DFT results

Calculations on N-doped amorphous In-Ga-O (one N_O, In:Ga = 1:2) with HISS (remark: a learned potential made the glass; not checked against measurements, and a related check on crystals missed) yield a standard deviation over sites of the reaction energy of filling the O vacancy (from ½N2, charge 0 when empty and -1 when filled, Fermi level at the conduction band minimum) of 0.79 eV and a standard deviation over sites of the reaction energy of filling the O vacancy (from ½N2, charge +2 when empty and -1 when filled, Fermi level at the conduction band minimum) of 1.00 eV.
With PBEsol, we obtain for the band of the O-H stretch of hydrogen-bonded OH2 bonded to Al (the 4th highest in wavenumber of 6 such; one mode per cell) on AlN(0001), with OH on three in four of the top Al atoms and H2O on the rest (1.0 nm² cell) (remark: the slab has an unscreened polarization field) a harmonic wavenumber of 2386 cm-1.
With HSE06, we obtain for rock-salt tin antimonide (at the r2SCAN equilibrium geometry) (remark: without dispersion, so weakly bound layers or chains may lie too far apart) a product ρλ of resistivity and mean free path (constant mean free path) of 9.96 ×10⁻¹⁶ Ω m².
With r²SCAN, we obtain for Mo [Im-3m] (in tension along [110], other stresses relaxed) a transverse strain (along [001], at 1% tensile strain) of -0.2 %, a transverse strain (along [001], at 2.5% tensile strain) of -0.4 %, a transverse strain (along [001], at 5% tensile strain) of -0.7 %, a transverse strain (along [001], at 7.5% tensile strain) of -1.0 %, a transverse strain (along [001], at 10% tensile strain) of -1.3 % and a transverse strain (along [001], at 12.5% tensile strain) of -1.7 %.
Calculations on a free-standing (110) film of 3 cation layers cut from zinc blende (F-43m) GaN (clean slab, indexed to a 4.5 × 4.5 × 4.5 Å bulk cell) with one-shot HSE06 on r²SCAN+rVV10 orbitals and geometries (remark: not checked against measurements; the k-mesh can miss a band edge) yield an electron affinity (from the bulk band edge, mean of both faces) of 3.58 eV.
Calculations on an ordered monolayer of the thiol C10H5F17S (R-SH → RS* + H*, R = 1H,1H,2H,2H-perfluorodecyl, H* on a surface anion) on unmodified HfO2(001) in the monoclinic phase with r²SCAN+rVV10 on rev-vdW-DF2 geometries (remark: this kind of calculation missed its lab check) yield a packing density with the lowest energy per molecule (out of 1.9, 2.53 and 3.79) of 1.90 molecules/nm².
Calculations on the band of the Ge-Si stretch of SiH3 bonded to Ge (2 modes per cell) at the reacting site after the step Si2H6(g) → SiH3* + SiH3* (at the two atoms of one dimer (bare Ge and bare Ge)) on otherwise H-passivated Ge(001)-(2×1) surface (slab model with a cell area of 2.6 nm²) with PBEsol (remark: the product may have lower forms) yield a mean length of the stretching bonds of 2.383 Å.
With HSE06 (relaxed in HSE06), we obtain for an interstitial N2 molecule in amorphous Ga-Zn oxide (Ga:Zn = 1:2) (at a site beside a void where it rests at charge 0 as an N2 molecule, with N bonded to no metal, and N bonded to no metal, Fermi level at the conduction band minimum, against N2 gas) (remark: a learned potential made the glass; not checked against measurements; without dispersion; one site in one model; includes a lasting rearrangement of the glass) a formation energy (charge 0) of 0.46 eV.